Calculated properties

crystal  space group  experiment  method  result
B1 BaO  -  smallest direct gap = 3.98 eV (NaCl type, single crystal, 2 K, direct gap at X point)  B3LYP  calculated min. direct gap 3.696 eV
Ni4ScSi4Zr  Cmmm, No. 65  -  PBEsol  DOS within ~0.4 eV of EF 0.620 states/eV per atom; Voigt–Reuss–Hill shear modulus 78.92 GPa; E_Hill 205.3 GPa; ω_max(Γ) of the simulation cell 494.2 cm⁻¹; energy of mixing ΔE_mix (reference states: ScNi2Si2 and ZrNi2Si2, both in space group I4/mmm) -1.006 meV per atom; Poisson's ratio νH in the Hill approximation 0.301